1. gas-phase dissociative ionization e⁻ + HfBr(NMe2)3 → Hf(NMe2)3⁺ + Br + 2 e⁻: r2SCAN-D4//ωB97X-D3(BJ) (remark: not checked against measurements) minimum energy thermochemically required for the reaction at 0 K 10.27 eV
2. gas-phase DI channel e⁻ + NiOBr → 2e⁻ + NiO⁺ + Br: PBE0-D3(BJ)//ωB97X-D3(BJ) (remark: not checked against measurements) minimum energy thermochemically required for the reaction at 0 K 12.20 eV
3. H⁻ + Zr(O)H⁺ ion-pair channel of gas-phase Zr(O)H2 under electron impact: ωB97M-V//ωB97X-D3(BJ) (remark: not checked against measurements) minimum energy thermochemically required for the reaction at 0 K 9.21 eV
4. the gas-phase dissociative ionization e⁻ + ZrF2(OH) → ZrF2 + OH⁺ + 2 e⁻: CCSD(T)//ωB97X-D3(BJ) (remark: not checked against measurements; a ground state's spin is unsure) minimum energy thermochemically required for the reaction at 0 K 18.75 eV
5. gas-phase dissociative electron attachment e⁻ + InMe2(OMe) → InMe(OMe) + CH3⁻: B2GP-PLYP-D3(BJ)//ωB97X-D3(BJ) (remark: not checked against measurements) minimum energy thermochemically required for the reaction at 0 K 2.59 eV
6. gas-phase DEA channel TiCl3(NH3) + e⁻ → TiCl3⁻ + NH3: ωB97M-V//ωB97X-D3(BJ) (remark: not checked against measurements) minimum energy thermochemically required for the reaction at 0 K -0.89 eV
7. gas-phase dissociative electron attachment e⁻ + Ge(iPr)Cl3 → Ge(iPr)Cl2⁻ + Cl: r2SCAN-D4//ωB97X-D3(BJ) (remark: not checked against measurements) minimum energy thermochemically required for the reaction at 0 K 1.21 eV
8. gas-phase ion-pair formation e⁻ + MoOCl(OtBu) → MoO(OtBu)⁺ + Cl⁻ + e⁻: B2GP-PLYP-D3(BJ)//ωB97X-D3(BJ) (remark: not checked against measurements) minimum energy thermochemically required for the reaction at 0 K 8.20 eV
9. MoF2Cl + Cl⁻ channel of DEA to gaseous MoF2Cl2: ωB97M-V//ωB97X-D3(BJ) (remark: not checked against measurements) minimum energy thermochemically required for the reaction at 0 K -0.32 eV
10. gas-phase DEA channel Co(CO)2(NO)(N2) + e⁻ → Co(CO)(NO)(N2)⁻ + CO: ωB97M-V//ωB97X-D3(BJ) (remark: not checked against measurements; the double hybrid and the other functionals disagree; spin-contaminated) minimum energy thermochemically required for the reaction at 0 K -0.04 eV
11. Br⁻ + ZnCl⁺ ion-pair channel of gas-phase ZnClBr under electron impact: CCSD(T)//ωB97X-D3(BJ) (remark: not checked against measurements) minimum energy thermochemically required for the reaction at 0 K 9.54 eV
12. gas-phase dipolar dissociation e⁻ + PbBr → Pb⁺ + Br⁻ + e⁻: B2GP-PLYP-D3(BJ)//ωB97X-D3(BJ) (remark: not checked against measurements) minimum energy thermochemically required for the reaction at 0 K 6.59 eV
13. H-loss channel forming OSFO2⁻ in DEA to gaseous FSO3H, parent molecule: fluorosulfonic acid: r2SCAN-D4//ωB97X-D3(BJ) (remark: not checked against measurements) minimum energy thermochemically required for the reaction at 0 K -0.54 eV
14. MoCl3(OH) + Cl⁻ channel of DEA to gaseous MoCl4(OH): ωB97M-V//ωB97X-D3(BJ) (remark: not checked against measurements) minimum energy thermochemically required for the reaction at 0 K -1.51 eV
15. RhH2 + Cl⁻ channel of DEA to gaseous RhH2Cl: B2GP-PLYP-D3(BJ)//ωB97X-D3(BJ) (remark: not checked against measurements; a species has a lower, rearranged form) minimum energy thermochemically required for the reaction at 0 K -0.36 eV
16. the gas-phase dissociative ionization e⁻ + MeN=CH2 → CH2NCH2⁺ + H + 2 e⁻, parent molecule: N-methylmethanimine: PBE0-D3(BJ)//ωB97X-D3(BJ) minimum energy thermochemically required for the reaction at 0 K 10.44 eV
17. gas-phase ion-pair formation e⁻ + AcOEt → CH3CHOC(O)CH3⁺ + H⁻ + e⁻, parent molecule: ethyl acetate: B2GP-PLYP-D3(BJ)//ωB97X-D3(BJ) (remark: not checked against measurements) minimum energy thermochemically required for the reaction at 0 K 10.13 eV
18. gas-phase DI channel e⁻ + RuHCl2 → 2e⁻ + RuHCl⁺ + Cl: r2SCAN-D4//ωB97X-D3(BJ) (remark: not checked against measurements) minimum energy thermochemically required for the reaction at 0 K 12.45 eV
19. gas-phase DEA reaction e⁻ + VF → V + F⁻: B2GP-PLYP-D3(BJ)//ωB97X-D3(BJ) (remark: not checked against measurements; a ground state's spin is unsure) minimum energy thermochemically required for the reaction at 0 K 2.12 eV
20. gas-phase dissociative ionization e⁻ + Ta(OEt)5 → Ta(OEt)4 + OEt⁺ (rearranged) + 2 e⁻: PBE0-D3(BJ)//ωB97X-D3(BJ) (remark: not checked against measurements) minimum energy thermochemically required for the reaction at 0 K 10.68 eV
21. the gas-phase dissociative electron attachment e⁻ + Cu(acac)(CO) → Cu(CO) + acac⁻, acac: acetylacetonato: B2GP-PLYP-D3(BJ)//ωB97X-D3(BJ) (remark: not checked against measurements) minimum energy thermochemically required for the reaction at 0 K 1.99 eV
22. the gas-phase dissociative ionization e⁻ + CFI → CI⁺ + F + 2 e⁻: ωB97M-V//ωB97X-D3(BJ) minimum energy thermochemically required for the reaction at 0 K 13.59 eV
23. gas-phase electron-impact dissociative ionization TiH3(SH) + e⁻ → TiH2(SH)⁺ (rearranged) + H + 2e⁻: r2SCAN-D4//ωB97X-D3(BJ) (remark: not checked against measurements) minimum energy thermochemically required for the reaction at 0 K 9.64 eV
24. gas-phase dissociative ionization e⁻ + Ge(OMe) → Ge + OCH3⁺ (rearranged) + 2 e⁻: CCSD(T)//ωB97X-D3(BJ) (remark: not checked against measurements; an atom's spin-orbit lowering may be too small) minimum energy thermochemically required for the reaction at 0 K 10.84 eV
25. the gas-phase dissociative ionization e⁻ + SeCl(OMe) → SeCl + OCH3⁺ (rearranged) + 2 e⁻: PBE0-D3(BJ)//ωB97X-D3(BJ) (remark: not checked against measurements) minimum energy thermochemically required for the reaction at 0 K 9.55 eV
26. SiO(OH) + Cl⁻ channel of DEA to gaseous SiOCl(OH): PBE0-D3(BJ)//ωB97X-D3(BJ) (remark: not checked against measurements) minimum energy thermochemically required for the reaction at 0 K 0.90 eV
27. SiHFCl + Br⁻ channel of DEA to gaseous SiHFClBr: CCSD(T)//ωB97X-D3(BJ) (remark: not checked against measurements) minimum energy thermochemically required for the reaction at 0 K 0.84 eV
28. I-loss channel forming PdI⁻ in DEA to gaseous PdI2: B2GP-PLYP-D3(BJ)//ωB97X-D3(BJ) (remark: not checked against measurements) minimum energy thermochemically required for the reaction at 0 K -0.47 eV
29. gas-phase DI channel e⁻ + TiF4(C2H4) → 2e⁻ + TiF3(C2H4)⁺ + F: r2SCAN-D4//ωB97X-D3(BJ) (remark: not checked against measurements) minimum energy thermochemically required for the reaction at 0 K 13.10 eV
30. gas-phase dissociative ionization e⁻ + MoCpMe(CO)3 → MoCpMe(CO)2 + CO⁺ + 2 e⁻: r2SCAN-D4//ωB97X-D3(BJ) (remark: not checked against measurements) minimum energy thermochemically required for the reaction at 0 K 15.64 eV
31. gas-phase dissociative ionization e⁻ + GeCl2(NEtMe) → GeCl2⁺ + NEtMe + 2 e⁻: ωB97M-V//ωB97X-D3(BJ) (remark: not checked against measurements) minimum energy thermochemically required for the reaction at 0 K 11.25 eV
32. gas-phase dissociative ionization e⁻ + SiMe2I2 → SiMe2I + I⁺ + 2 e⁻: B2GP-PLYP-D3(BJ)//ωB97X-D3(BJ) (remark: not checked against measurements) minimum energy thermochemically required for the reaction at 0 K 13.55 eV